DFT results

Cu on the Si site at the Si-terminated CoSi₂(111)/Si-terminated 3C-SiC(111) coincidence interface, most stable site, one solute atom per 1.10 nm², matched at 9:13 surface cells, rotated by 13.9°, SiC strained by 1.5% and 1.5% by r2SCAN meta-GGA (remark: an idealized interface, with no sites tried inside the SiC) => nearest Co neighbour distance from the Cu solute 2.43 Å, nearest Si neighbour distance from the Cu solute 2.55 Å, net atomic charge of the Cu solute (Bader) 0.08 e, site volume of the Cu solute from Voronoi tessellation 13.6 Å^3